Computed values

* gas-phase protolysis MnCp2 + PH3 → Mn(PH2)Cp + CpH: r²SCAN-D4//ωB97X-D3(BJ) (remark: the same calculation in ωB97M-V missed its lab check on transition metals' reaction enthalpies; a ground state's spin is unsure) enthalpy of reaction at 298 K 60.3 kJ/mol